Computed values

Within TASK, orthorhombic KHS in Pmc2₁ is found to have a computed widest DOS gap near the Fermi level EF of 5.582 eV and a computed HOMO-LUMO energy gap ΔEHL of 5.582 eV.